Simulation summary

crystal & system & theory & remark & Gibbs energy of the reactant complex relative to the separated reactants (25 °C) [kJ/mol] & Gibbs energy of the first transition state relative to the separated reactants (Si-F forms and 2 H transfers, 25 °C) [kJ/mol] & Gibbs energy of the first intermediate relative to the separated reactants (adduct, 25 °C) [kJ/mol] & Gibbs energy of the second transition state relative to the separated reactants (Si-Ge breaks, 25 °C) [kJ/mol] & Gibbs energy of the second intermediate relative to the separated reactants (with the bond broken and a new group on the center, 25 °C) [kJ/mol] & Gibbs energy of the product complex relative to the separated reactants (25 °C) [kJ/mol] \\
\hline
the aqueous cleavage of the Si-Ge bond of Si(OH)3-GeH3 (a cluster model of SiGe) by HF & 3 further explicit waters, etchant at 1 mol/L, associative path & r²SCAN-D4/SMD//B3LYP-D4 & this method missed its lab check & 15.6 & 46.6 & 29.9 & 47.4 & 22.2 & -92.2 \\